Simulation summary

Q: What does rev-vdW-DF2 with spin-orbit coupling give for a 4-layer stack of BN in Ab Ba Ac Ca stacking (sites lettered from the bottom, anions in capitals) (remark: not checked against measurements)?
A: The share of the conduction band minimum on layer 1 from the bottom is 5 %, the share of the conduction band minimum on layer 2 from the bottom is 22 %, the share of the conduction band minimum on layer 3 from the bottom is 45 % and the share of the conduction band minimum on layer 4 from the bottom is 28 %.

Task: estimate the rev-vdW-DF2 with spin-orbit coupling result for a 4-layer stack of InSe in AbbA BccB AbbA BaaB stacking (sites lettered from the bottom, anions in capitals) (remark: not checked against measurements).
Answer: share of the conduction band minimum on layer 1 from the bottom 24 %, share of the conduction band minimum on layer 2 from the bottom 28 %, share of the conduction band minimum on layer 3 from the bottom 26 % and share of the conduction band minimum on layer 4 from the bottom 22 %

Task: estimate the r2SCAN+rVV10 result for 4L MoS2 (AbA/BcB/CaC/AbA) (sites lettered from the bottom, anions in capitals) (remark: not checked against measurements).
Answer: share of the conduction band minimum on layer 1 from the bottom 100 %, share of the conduction band minimum on layer 2 from the bottom 0.00 %, share of the conduction band minimum on layer 3 from the bottom 0.00 % and share of the conduction band minimum on layer 4 from the bottom 0.00 %

Q: What does HSE06 on r2SCAN+rVV10 geometries give for WS2 (4 ML, layer sequence AbA BcB CbC AcA) (sites lettered from the bottom, anions in capitals) (remark: not checked against measurements)?
A: The share of the conduction band minimum on layer 1 from the bottom is 50 %, the share of the conduction band minimum on layer 2 from the bottom is 0.00 %, the share of the conduction band minimum on layer 3 from the bottom is 0.00 % and the share of the conduction band minimum on layer 4 from the bottom is 50 %.

Q: What does rev-vdW-DF2 with spin-orbit coupling give for a 4-layer-thick MoSe2 sheet with the atomic-plane sequence AbA BaB AcA CaC (sites lettered from the bottom, anions in capitals) (remark: not checked against measurements)?
A: The share of the conduction band minimum on layer 1 from the bottom is 20 %, the share of the conduction band minimum on layer 2 from the bottom is 44 %, the share of the conduction band minimum on layer 3 from the bottom is 27 % and the share of the conduction band minimum on layer 4 from the bottom is 9 %.

Task: estimate the rev-vdW-DF2 with spin-orbit coupling result for a 4-layer stack of H-MoTe2 in AbA BcB CbC AcA stacking (sites lettered from the bottom, anions in capitals) (remark: not checked against measurements).
Answer: share of the conduction band minimum on layer 1 from the bottom 17 %, share of the conduction band minimum on layer 2 from the bottom 33 %, share of the conduction band minimum on layer 3 from the bottom 33 % and share of the conduction band minimum on layer 4 from the bottom 17 %